VAlO3 [R-3]; PBE+U; net magnetic moment μ 0.00 μB/atom